Computed values

## H interstitial near the amorphous Al2O3/amorphous InGa3Zn2O8 interface, 0.9 Å into the amorphous InGa3Zn2O8 from interface 1, bonded to 1 O at charge +1, bonded to 1 Ga + 1 Zn at charge -1
hybrid DFT (HSE06) results
remark: one site in one model; one charge is only metastable; the glass itself may hold the carrier; its depth differs with its charge; this method missed its lab check
transition level above valence band of amorphous InGa3Zn2O8 (+1/-1): 3.66 eV
transition level below conduction band of amorphous InGa3Zn2O8 (+1/-1): -0.80 eV
transition level above valence band of amorphous Al2O3 (+1/-1): 3.41 eV
transition level below conduction band of amorphous Al2O3 (+1/-1): 2.03 eV

## H interstitial near the amorphous HfO2/amorphous InGa3Zn2O8 interface, 3.4 Å into the amorphous HfO2 from interface 2, bonded to 1 O at charge +1, bonded to 2 Hf at charge -1
hybrid DFT (HSE06) results
remark: one site in one model; one charge is only metastable; this method missed its lab check
transition level above valence band of amorphous InGa3Zn2O8 (+1/0): 5.27 eV
transition level below conduction band of amorphous InGa3Zn2O8 (+1/0): -2.41 eV
transition level above valence band of amorphous HfO2 (+1/0): 5.19 eV
transition level below conduction band of amorphous HfO2 (+1/0): 0.37 eV
transition level above valence band of amorphous InGa3Zn2O8 (+1/-1): 3.65 eV
transition level below conduction band of amorphous InGa3Zn2O8 (+1/-1): -0.79 eV